At the SOGGA11 level, N on the B site (NB) in B2Rh5Sc2Zn in No. 127 (1 in 8) shows an average DOS within approximately ±0.4 eV of the Fermi level of 0.361 states/eV per atom. According to DFT-PBEsol, a neutral interstitial F atom (F_i) in MgNi2O4 in No. 12 (28-atom cell) has an average DOS within approximately ±0.4 eV of the Fermi level of 0.369 states/eV per atom, a spin polarisation near the Fermi level of 32.22 %, a net spin magnetic moment per cell of 6.898 Bohr magnetons and a largest atomic spin magnetic moment of 0.805 Bohr magnetons.